Calculated properties

| formula | symmetry | theory | remark | formation energy [eV per atom] |
|---|---|---|---|---|
| Sn8PdCu | No. 21 | DFT-PBEsol | - | -0.16 |
| Mo2SSeTe2 | No. 160 | DFT (LDA) | doubtful: it includes the strain energy of another functional's geometry | -0.49 |
| SnSrSe2 | No. 166 | DFT-PBEsol | - | -1.21 |
| Ba4Zn2As3P | Cm | hybrid DFT (HSE06) | - | -1.10 |
| ZnNi2Y | No. 166 | SevenNet-l3i5 (machine-learned potential) | - | -0.40 |
| In2ZnTi | No. 123 | DFT-PBEsol | - | -0.16 |
| In4CuAg | No. 123 | r²SCAN+D3(BJ) | - | -0.05 |
| SnCdSSe | No. 166 | PET-MAD-S 1.6 (machine-learned potential) | - | -0.55 |
| Al2GaInN4 | No. 8 | r²SCAN+D3(BJ) | doubtful: it includes the strain energy of another functional's geometry | -0.99 |
| Cd4HgSe5 | No. 82 | hybrid DFT (HSE06) | - | -0.68 |
| Sn3CGe2 | No. 119 | MACE-MPA-0 (machine-learned potential) | - | 0.36 |
| Ga4SrO7 | No. 15 | vdW-DF2 | - | -2.27 |
| CsRbLi2TiSe4 | P2 | DFT (r2SCAN) | - | -1.50 |
| LuAuTe2 | R-3m | hybrid DFT (HSE06) | - | -0.96 |
| ReTaSi | No. 189 | BLYP | doubtful: it includes the strain energy of another functional's geometry | -0.25 |
| InTiGa2 | P4/mmm | DFT-PBEsol | - | -0.21 |
| Nb2Hf2CN3 | No. 164 | hybrid DFT (HSE06) | - | -1.24 |
| Pb2AlNaO6 | No. 146 | r²SCAN+rVV10 | - | -1.74 |
| Mg4CuGa | I422 | hybrid DFT (HSE06) | - | -0.11 |
| Ag2Ge2Si2As5P | No. 1 | SevenNet-0 (machine-learned potential) | doubtful: it relaxed to a cell whose proportions differ from the given one's by over 8% | -0.03 |
| Cu2MgS2 | No. 164 | DFT-PBEsol | - | -0.66 |
| SnCu2MgSe4 | No. 82 | rSCAN | doubtful: it includes the strain energy of another functional's geometry | -0.62 |
| TaRb3Te2Po2 | No. 42 | DFT-PBEsol | - | -0.60 |
| Sn2GaCuBa | No. 107 | optB86b-vdW | - | -0.48 |
| Ti2Lu2O7 | No. 12 | AM05 | - | -3.38 |
| Ga4In2PAs5 | No. 25 | DFT (r2SCAN) | - | -0.43 |
| Nb5MoN6 | No. 187 | hybrid DFT (HSE06) | doubtful: it includes the strain energy of another functional's geometry | -1.05 |
| NaCaBN2 | I-4m2 | hybrid DFT (HSE06) | - | -0.93 |
| AgNa2RbO2 | No. 58 | DFT (LDA) | - | -1.20 |
| Ga2In2PSb3 | No. 160 | DFT-PBEsol | - | -0.11 |
| LaMnNbO6 | P312 | DFT-PBEsol | - | -2.69 |
| AuV4 | No. 87 | RPA@r²SCAN | - | -0.06 |